Calculated properties

We ran DFT (r2SCAN) on Bi2PdY6 [P31m] and found that its length of lattice vector a is 8.454 Å and its lattice parameter c is 4.157 Å.